Calculated properties

Q: What does HSE06 give for rhombohedral IrF₆ (iridium hexafluoride) (R-3)?
A: The computed band gap is 3.14 eV.

Task: estimate the r²SCAN result for M-europium orthotantalate.
Answer: ρ_calc 8.64 g/cm³, E_compound − E_competing phases -42 meV atom⁻¹ and crystal binding energy relative to isolated atoms 6.84 eV/atom

Q: What does r2SCAN+D4 give for pilsenite (Bi₄Te₃)?
A: The formation energy is -0.19 eV/atom.

Task: estimate the r2SCAN+U result for orthorhombic CoCsO₂ (Pna2₁).
Answer: ρ_calc 5.15 g/cm³ and E_compound − E_competing phases 24 meV atom⁻¹

Task: estimate the RPBE result for rhombohedral Y₂CaK₂Se₅ (R3m) (compare: mixture).
Answer: volume V from the Hammer–Hansen–Nørskov functional (RPBE) 30.62 Å³/atom and ΔEf (RPBE) -1.732 eV/atom

Q: What does r²SCAN give for monoclinic CdSbO₂F (P2₁/m)?
A: The modulus of rigidity is 16 GPa and the Young's modulus (Y) is 44 GPa.

Q: What does r2SCANh give for tetragonal TiLa₂O₄S (P4/nmm)?
A: The computed lowest direct bandgap is 2.30 eV, the ρ_calc is 5.66 g/cm³ and the E_compound − E_competing phases is 43 meV atom⁻¹.

Task: estimate the r²SCAN result for orthorhombic AgCa (Cmcm).
Answer: net magnetization 0.00 μB/atom

Q: What does GGA-PBE give for tetragonal Al₂BaSe₄ (P4/nbm)?
A: The net magnetization is 0.00 μB/atom.

Q: What does r²SCAN give for Mn3FeAsSe3 (Cm)?
A: The net magnetization is 0.00 μB/atom.

Task: estimate the G₀W₀@r2SCAN result for Cs2HBr (R-3m).
Answer: offset of the lowest direct bandgap above the fundamental bandgap in one-shot GW before excitonic corrections 0.14 eV

Task: estimate the r²SCAN result for monoclinic Be₂LaH₇ (C2/m).
Answer: ρ_calc 3.14 g/cm³, E_compound − E_competing phases -13 meV atom⁻¹ and crystal binding energy relative to isolated atoms 3.13 eV/atom

Q: What does r²SCAN give for cubic Be₂PtCo (Fm-3m)?
A: The volume is 10.1 Å³/atom.

Q: What does r2SCAN+U+V give for FeAl2O4 (I41/amd) (element: Fe)?
A: The mean r2SCAN linear-response U is 6.67 eV and the average intersite interaction V with the ligands from r2SCAN linear-response theory is 1.15 eV.

Q: What does r²SCAN give for orthorhombic Zn₂RhLa (Cmcm)?
A: The formation energy is -0.60 eV/atom.

Q: What does HSE06 give for cubic GaInCs₂F₆ (Fm-3m)?
A: The computed band gap is 4.90 eV.

Q: What does r2SCAN+U give for orthorhombic CrMnGeO₆ (Amm2)?
A: The volume is 9.4 Å³/atom.

Task: estimate the r2SCAN+U result for orthorhombic CoZrF₆ (cobalt hexafluorozirconate) (Amm2).
Answer: ρ_calc 3.32 g/cm³ and E_compound − E_competing phases 117 meV atom⁻¹

Task: estimate the G₀W₀@HSE06 result for Rb2Cd2O3 (P21/c) (start: HSE06).
Answer: lowest direct HSE06+G0W0 bandgap 2.74 eV and difference between the lowest direct and fundamental band gaps (E_dir − Eg) from G₀W₀ on top of HSE06 0.00 eV

Q: What does r²SCAN give for trigonal Mn₂NiF₆ (P-31m)?
A: The volume is 11.9 Å³/atom.

Task: estimate the r2SCAN+U result for triclinic CrFeSr₂O₆ (P1).
Answer: formation energy -2.43 eV/atom

Task: estimate the r²SCAN result for cubic TiRbF₃ (Pm-3m).
Answer: volume 15.3 Å³/atom

Q: What does GGA-PBE give for TiPd2 (P6422)?
A: The net magnetization is 0.00 μB/atom.

Task: estimate the r²SCAN result for tetragonal Al₂EuH₈ (I-4).
Answer: volume 12.7 Å³/atom

Q: What does r2SCAN+U give for ZnFeOF3 (Cc)?
A: The net magnetization is 0.00 μB/atom.

Task: estimate the r²SCAN result for hexagonal Pb₂InPt₂ (P6₃/mmc).
Answer: modulus of rigidity 27 GPa and Young's modulus (Y) 74 GPa

Task: estimate the r2SCAN+U result for SnVO(PO4) (P-1) (remark: the magnetic order is undecided).
Answer: net magnetization 0.00 μB/atom

Q: What does r2SCAN+rVV10 give for monoclinic BeCuTl₂Cl₆ (P2₁/m)?
A: The max. atomic moment is 0.56 Bohr magnetons, the μ0M is 0.00 T and the magnetic energy difference ΔE = E_other − EFM (lowest-energy other order) is -18 meV per magnetic atom.

Task: estimate the DD-r2SCANH with spin-orbit coupling result for pyrite platinum diphosphide.
Answer: energy by which the lowest direct gap exceeds the band gap with the DD-r2SCANH functional 0.39 eV

Q: What does r2SCAN+U+rVV10 give for monoclinic Mn₅Na₄O₁₀ (C2/m)?
A: The net magnetization is 0.00 μB/atom.

Task: estimate the r2SCAN+rVV10 result for hexagonal NeWI₃ (P-6).
Answer: max. atomic moment 1.48 Bohr magnetons, μ0M 0.00 T and magnetic energy difference ΔE = E_other − EFM (lowest-energy other order) -83 meV per magnetic atom

Task: estimate the GGA-PBE result for tetragonal LiF₃ (I-4m2).
Answer: formation energy -1.39 eV/atom